r2SCAN+rVV10 predicts that a surface Ge atom (bonded to 3 Ge, and to Sn of the adsorbate; level with the adsorbate-free surface's top heavy atom) beside the adsorbed product of the step Ge-H* + Sn(NMe2)4 → Ge-Sn(NMe2)3* + HNMe2 on H–Ge(100)(2×1) with one Ge–H bond per dimer atom (at a coverage of 0.78/nm²) (remark: the product may have lower forms) has a shortest bond length Ge-Ge of 2.45 Å, a longest bond length Ge-Ge of 2.51 Å and a bond length Ge-Sn (to the adsorbate) of 2.62 Å.